First-principles data

| Formula | Symmetry | Method | Volume [Å³/atom] |
|---|---|---|---|
| GaSi3Se | R3m | HSE06+D3 | 21.4 |